{"compound": "bare Mo(110) vs. hydroxylated m-ZrO2(-111), σ(μ-OH) = 4.5 nm⁻²", "system": "initial uptake of dicarbonyl(methylcyclopentadienyl)(nitrosyl)molybdenum with no inhibitor, at 10 Pa precursor", "method": "transition-state theory on rev-vdW-DF2//r2SCAN+rVV10 (no better than guessing on published processes)", "remark": "this method missed its lab check on sticking probabilities; first steps on ideal surfaces, not a film's selectivity; this approach missed its lab check on selectivity; uptake on Mo(110) may be too high", "log10 of the ratio of the uptake rate on Mo(110) to that on ZrO2 at 150 °C": 8.1, "log10 of the ratio of the uptake rate on Mo(110) to that on ZrO2 at 250 °C": 7.7, "log10 of the ratio of the uptake rate on Mo(110) to that on ZrO2 at 350 °C": 7.4}